When a free pair of neutral molybdenum and tungsten atoms (lowest state identified, negative values mean the tungsten end is negative) is calculated with scalar-relativistic r²SCAN, the dipole moment at a separation of 1.4 Å is -1.18 D, the dipole moment at a separation of 1.5 Å is -1.67 D, the dipole moment at a separation of 1.6 Å is -2.07 D, the dipole moment at a separation of 1.8 Å is -2.00 D and the dipole moment at a separation of 2 Å is -1.16 D.
When a Mo atom (in C6H16MoN3; bonded to 3 N, and to O of the surface) of the adsorbed product of the step O-Mo(NtBu)2(NMe2)* → O-Mo(NtBu)(NMe2)(NH)* + Me2C=CH2 (earlier: Mo(NtBu)2(NMe2)2 binds at O-H and loses NMe2 as HNMe2) on α-cristobalite SiO₂(101) surface with 4.9 single silanol groups per nm² (adsorbed at an areal density of 0.61/nm²) is calculated with HSE06 ΔSCF on r²SCAN+rVV10 geometries (remark: its lab check passed, but had no case like this; its calibration, in a metal, may not carry over; the product may have lower forms; less sure for a transition metal in a compound), the Mo 3d5/2 core-electron binding energy (CEBE) from the adsorbate-free substrate's vacuum level on a scale anchored to one measured line is 237.15 eV.
When Hf_Ni in NiAl(110) (Al/Ni-terminated, site depth 4.2 Å) is calculated with BEEF-vdW on rescaled rev-vdW-DF2 geometries (remark: the same calculation in rev-vdW-DF2 missed its lab check on pure metals), the Hf-for-Ni substitutional energy E_subst (reference states: pure solid Hf, pure ferromagnetic solid Ni) is 2.42 eV.
When a sodium-on-silicon substitution (NaSi) in 4H-silicon carbide (polytype 4H, quasicubic silicon lattice site, charge-neutral with 3 unpaired electrons) is calculated with HSE (remark: from a small supercell, whose images affect the defect strongly), the d_Na–C (3 nearest C) is 2.18 angstrom, the Na–C stretching force constant for the 3 nearest C neighbors is 5.7 eV/Å², the interatomic distance r(Na–C) to the 4th closest C atom is 2.21 angstrom and the Na–C stretching force constant for the 4th nearest C atom is 4.9 eV/Å².
When polar orthorhombic Hf₀.₅Zr₀.₅O₂ (space group Pca2_1) with 3.12% of the cations replaced by Ga and 1.56% of the anions replaced by F (cell relaxed to zero stress, single Zr₁₆Hf₁₅GaO₆₃F SQS, all units switched together through Pbcm, oxygen penetrating the cation planes) is calculated with r²SCAN (remark: the same calculation in r2SCAN+rVV10 missed its lab check; real films switch at far lower fields), the intrinsic coercive field for forward switching, from the steepest slope of the energy path is 15.1 MV/cm and the intrinsic coercive field from the maximum slope of the switching path, backward is 15.1 MV/cm.
When an O atom (of a hydroxyl; neighbours Ga at 1.87 Å (which has 4 O), In at 2.14 Å (6 O); H at 1.022 Å; 1.02 Å from the defect) at interstitial H (charge +1; as a hydroxyl; nearest metals Ga at 2.3 Å, Zn at 2.5 Å, Zn at 2.7 Å, In at 2.8 Å and In at 3.5 Å) in non-crystalline InGaZnO₄ formed by cooling at 270 kelvin per picosecond (1 eV broadening, energies calibrated against the measured ZnO peak) is calculated with r²SCAN with half a core hole (remark: not checked against measurements; a learned potential made the glass; includes a lasting rearrangement of the glass), the σ_peak (O K-edge absorption, 1st of 2 peaks) is 0.73 Mb and the O K-edge absorption cross section at the 2nd of 2 peaks is 1.27 Mb.
When O-site N in amorphous In-Zn mixed oxide ([In]:[Zn] = 2:1) (O site with Zn–O = 1.90 Å and In–O = 2.05, 2.08 Å before defect formation) is calculated with HSE (remark: a learned potential made the glass; not checked against measurements, and a related check on crystals missed; a single hole may be bound too weakly; one site in one model), the E_c − ε(+1/0) is 0.22 eV and the ε(+1/0) − E_v is 1.72 eV.
When a lanthanum-on-hafnium substitution (LaHf) in ordered Hf₀.₅Zr₀.₅O₂ (space group Pc) (polar orthorhombic phase, Hf and Zr in alternate (001) planes, charge +1, spin 1, about C1 symmetry) is calculated with HSE (remark: a lower, rearranged state exists; the defect's images may have set the spin's place), the net spin magnetization summed over all Hf sites is -0.04 electrons, the net spin magnetization summed over all La sites is 0.04 electrons, the net spin magnetization summed over all O sites is 2.02 electrons and the net spin magnetization summed over all Zr sites is -0.02 electrons.
When the bimolecular oxidative-addition reaction between Pt(CH₃)₂(g) and CH₃OH(g) producing PtH(CH₃O)(CH₃)₂(g) is calculated with CCSD(T)//ωB97X-D3(BJ) (remark: the same calculation in ωB97M-V missed its lab check on activation energies; its basis overbinds saddles with such heavy atoms, so the barrier is probably too low), the 298 K activation enthalpy for the singlet channel measured from the separated-reactant asymptote is 60.0 kJ/mol.
We ran one-shot HSE06 on r²SCAN+rVV10 orbitals and geometries on a free-standing (110) film of 3 cation layers cut from non-polar orthorhombic (Pbcn) ZrO2 (indexed on a 5.0 × 5.6 × 5.2 Å cell, bare) (remark: not checked against measurements) and found that its bulk energy difference ΔE, parent phase minus monoclinic (P21/c) phase is 108.6 meV per cation.
When water attack on SiCl(OH)₂-Cl with Si–Cl bond rupture in aqueous media (microsolvated by 3 additional waters, in pure water, associative channel) is calculated with ωB97M-V/SMD//B3LYP-D4 (remark: this method missed its lab check), the ΔE‡_elec(gas) contribution to ΔG‡ (25 °C) is 29.9 kJ/mol, the continuum solvation contribution to ΔG‡ at 25 °C is -50.9 kJ/mol, the vibrational zero-point term in the activation Gibbs energy at T = 25 °C is 10.1 kJ/mol, the thermal enthalpy contribution to the Gibbs free energy of activation at 25 °C is -0.5 kJ/mol and the −TΔS contribution to ΔG‡ at 25 °C is 45.2 kJ/mol.
When a titanium-on-hafnium substitution (TiHf) in baddeleyite-type hafnium dioxide (neutral defects, 1 × 10²⁰ cm⁻³, directionally averaged) is calculated with HSE06 (partly with r²SCAN force constants) + T-matrix and Boltzmann transport (remark: the same calculation in r2SCAN missed its lab check; the host's anharmonic force constants fit less well than usual), the κ_lat(200 K) is 18.9 W m-1 K-1, the κ_lat(400 K) is 9.01 W m-1 K-1 and the κ_lat(600 K) is 6.12 W m-1 K-1.
We ran rev-vdW-DF2 on the reaction Al(CH3CH(CH2)CH3)Cl* → AlCl* + CH3CH(CH2)CH3* on Al-terminated RuAl(100) (remark: this method missed its lab check) and found that its energy barrier for the surface reaction from the adsorbed initial state is 0.78 eV.
When a surface Ta atom (bonded to 5 N, and to S of the adsorbate; 0.6 Å below the adsorbate-free surface's top heavy atom) beside intact adsorbed EtSH on bare cubic TaN(100), distorted (coverage 0.65 per nm²) is calculated with RPBE ΔSCF on r²SCAN+rVV10 geometries (remark: its lab check passed, but had no case like this; the thin slab distorts; the surface is metastable, as it has a lower form; the slab is probably too thin, so it may be 0.4 eV off; its calibration, in a metal, may not carry over), the tantalum 4f7/2 electron binding energy below the Fermi level after calibration against a single experimental peak is 23.75 eV.
We ran PBEsol + a wind-force scattering model on the impurity-diffusion jump of one chromium atom into a neighboring copper vacancy in Cu (copper) (space group Fm-3m) (2.53 Å hop along (0, 0.5, 0.5) in fractional coordinates) (remark: the same calculation in r2SCAN missed its lab check) and found that its electron-wind coefficient K = Z*_wind ρ for current along the jump (negative for a push along the electron flow) is -175 μΩ-cm.
When the (131) facet of TiSi₂ (titanium disilicide) (space group Fddd) (outer planes as cut: TiSi2/TiSi/Si/TiSi2 at depths of 0.0/1.7/1.8/2.3 Å, axes: 4.8 × 8.3 × 8.5 Å) is calculated with rev-vdW-DF2 (remark: not checked against measurements; the surface reconstructs far from this termination), the surface energy γ is 2.29 J/m^2.
We ran scalar-relativistic LDA on a free pair of neutral calcium and tin atoms (different orbitals for different spins, lowest state found) (remark: unlike r2SCAN's) and found that its number of spin-up minus spin-down electrons with the atoms 0.6 Å apart is 2 and its number of spin-up minus spin-down electrons with the atoms 2 Å apart is 0.00.
When the zinc–vacancy pair (ZnSi–VSi) in Si (silicon) (charge -1, spin 1/2, about Cs symmetry, nucleus: Si with 3 Si at 2.35 to 2.39 Å and 1 Zn at 2.73 Å, 5.51 Å from the atom with the most spin) is calculated with HSE (remark: the isotropic part lacks core polarization), the Si-29 contact hyperfine constant is -237 MHz and the ²⁹Si anisotropic hyperfine parameter b (with A∥ = a + 2b) is -20.5 MHz.
We ran harmonic transition-state theory on r²SCAN+rVV10//rev-vdW-DF2 on the surface reaction Co(CO)₂(NO)_ads → Co(CO)₂_ads + NO_ads at the Co/Si-terminated (100) surface of CoSi (remark: the same calculation in rev-vdW-DF2 missed its lab check on barriers; no saddle was found on the path; the slab's lower magnetic state isn't used) and found that its log10 k_fwd (s⁻¹) at 200 °C is 11.2, its log10 k_fwd (s⁻¹) at 300 °C is 11.7, its log10 k_fwd (s⁻¹) at 400 °C is 12.1 and its log10 of the reverse reaction rate per site in s⁻¹ at unit coverages and 300 °C is 11.0.
When Zr3Al4C6 (space group R-3m) (r2SCAN structure) is calculated with LAK + Boltzmann transport with a constant mean free path (remark: the same calculation in r2SCAN missed its lab check; may not be converged; so anisotropic that a polycrystal's value can lie far from the mean), the apparent carrier concentration from the magnitude of the mean Hall coefficient at 295 K is 0.593 ×10²² cm⁻³ and the carrier Hall mobility normalised to a mean free path of 1 nm at 295 K is 2.63 cm² V⁻¹ s⁻¹.
When the mean line of the regular Si atoms inside the amorphous SiO2 in a stack of Si(110) with an overlayer of SiO₂ (model 2) is calculated with PBEsol ΔSCF on HSE06 geometries (remark: one small model of the interface; includes this model's interface dipole), the Si 2p CEBE (zero at E_V of Si, scale calibrated to one measured line) is 103.33 eV.
When SiBrN(CH₃)₂(ads) → N(CH₃)₂(ads) + SiBr(ads) on hexagonal MoSi₂(10-11) (Si termination) is calculated with harmonic transition-state theory on r²SCAN+rVV10//rev-vdW-DF2 (remark: the same calculation in rev-vdW-DF2 missed its lab check on barriers; the saddle has no imaginary mode on a rigid slab; the surface itself rearranges), the log10 k_fwd (s⁻¹) at 200 °C is 8.5, the log10 k_fwd (s⁻¹) at 300 °C is 9.3, the log10 k_fwd (s⁻¹) at 400 °C is 9.9 and the log10 of the reverse reaction rate per site in s⁻¹ at unit coverages and 300 °C is 7.5.
We ran ωB97M-V/SMD//B3LYP-D4 with 12 explicit outer waters on the Ge(HO₂)(OH)₅²⁻ ion in water solution (octahedral, singlet, ligand bound by 1 O, protonated at O; ligand, in any protonation state: peroxide) and found that its total IAO charge of the explicit outer hydration shell is -0.71 e.
When an isolated pair of neutral B and Os atoms (lowest electronic state found, relative to the separate atoms) is calculated with scalar-relativistic ωB97M-V (remark: not checked against measurements), the interaction energy ΔE_int at 0.2 Å is 6055.1 eV, the interaction energy ΔE_int at 0.25 Å is 3695.2 eV, the interaction energy ΔE_int at 0.3 Å is 2416.4 eV, the interaction energy ΔE_int at 0.35 Å is 1638.7 eV, the interaction energy ΔE_int at 0.4 Å is 1138.2 eV and the interaction energy ΔE_int at 0.45 Å is 809.6 eV.
We ran r²SCAN+rVV10 on the etch step COF2(g) → COF (on 1 Al and 1 N) + F (on 1 Al) (COF2 breaking its C-F bond) on clean AlN(10-10) (simulation cell of 0.93 nm²) (remark: not checked against measurements; no saddle was found) and found that its reaction barrier relative to the initial structure of the pathway is 0.00 eV.
We ran r²SCAN+rVV10//rev-vdW-DF2 on the reaction Ru(C6H6)(tmm)* + O* → Ru(CH2C(CH)CH2)(C6H6)* + OH* on Ru(0001) (tmm: trimethylenemethane) (remark: the same calculation in rev-vdW-DF2 missed its lab check) and found that its activation barrier with respect to the separately adsorbed reactants is 1.59 eV.
We ran ωB97X-D3(BJ) on gaseous Zr(OtBu)2⁻ (doublet, anion of: bis(tert-butoxo)zirconium) and found that its Hirshfeld atomic charge of Zr is -0.14 e, its Hirshfeld charge on each tert-butoxo ligand is -0.43 e, its Hirshfeld spin on Zr is 1.00 and its Hirshfeld spin population on each tert-butoxo ligand is 0.00.
When substitutional La on the Hf site at the 90° head-to-tail (011) domain wall of orthorhombic Pca2_1 HfO₂ (twin domains related by (a,c,b), b and c interchanged, defect charge -1, site (0.5, 0.5, 0) of the nonpolar parent cell, 74 Å² of wall per defect) is calculated with PBEsol on r²SCAN+rVV10 geometries (remark: not checked against measurements; the two domains differ here, though by symmetry they shouldn't; the periodic cell distorts the wall's potential step; the wall slides freely from some places; uncorrected for its images' field, which can attract the wall), the defect binding energy at the domain wall, where positive values favour binding is 0.378 eV.
We ran HSE on a germanium–silicon divacancy (VGe–VSi) in zincblende Si₀.₅Ge₀.₅ (an ordered alloy, charge -3, spin 1/2, about C1 symmetry, nucleus: Si with 3 Ge at 2.48 to 2.60 Å and 1 Si at 2.80 Å, 4.29 Å from the atom with the most spin) (remark: sensitive to the k-mesh) and found that its spin density integrated over the atom's Voronoi cell is -0.011 electrons, its local s-channel spin population (PAW-sphere projection) is -0.006 electrons, its local p-channel spin population (PAW-sphere projection) is -0.003 electrons and its d-orbital spin population in the atom's PAW sphere is 0.001 electrons.
When the reaction SiIN(C(CH3)(NCH3))(CH3)* → SiN(C(CH3)(NCH3))(CH3)* + I* on Ru/Si-terminated CsCl-type RuSi(110) is calculated with rev-vdW-DF2 (remark: this method missed its lab check; the surface itself rearranges), the energy barrier for the surface reaction from the adsorbed initial state is 0.39 eV.
We ran GGA-PBEsol on Zn at the coincidence interface of Cu(111) with O-terminated α-quartz SiO2(0001) (one solute atom per 0.66 nm², matched at 4:1 surface cells, rotated by 0°, SiO2 strained by 2.8% and 2.8%) (remark: the same calculation in r2SCAN missed its lab check; an idealized interface, with no sites tried inside the SiO2; the conductor would break within itself first; the bare oxygen-rich face may have a lower form) and found that its effect of solute on work of separation, per solute atom, Rice-Wang (positive = cohesion-enhancing, negative = embrittling), Cu-side fracture surface carrying the solute is -0.20 eV.
When a native nitrogen interstitial (Nᵢ) in β-silicon nitride (charge +2, spin 1/2, about Cs symmetry, nucleus: Si with 4 N at 1.68 to 1.94 Å, 2.48 Å from the atom with the most spin) is calculated with HSE (remark: the isotropic part lacks core polarization), the smallest-magnitude principal value of the ²⁹Si hyperfine tensor is -31.4 MHz, the intermediate-magnitude principal value of the ²⁹Si hyperfine tensor is -31.7 MHz and the largest-magnitude principal value of the ²⁹Si hyperfine tensor is -55.3 MHz.